amorphous InGaZnO<sub>4</sub> cooled from the melt at 3 K/ps, O atom (bonded to 1 In, 2 Ga and 1 Zn; 2.76 Å from the defect) at an O vacancy holding two H (charge 0; as two H on metals; the missing O was bonded to 3 In and 1 Zn; nearest metals Zn at 1.9 Å, In at 2.2 Å, In at 2.2 Å, In at 2.3 Å and Ga at 3.1 Å) by LAK on r2SCAN geometries (remark: such values missed their lab check; a learned potential made the glass) => ¹⁷O quadrupolar coupling constant C_Q -2.09 MHz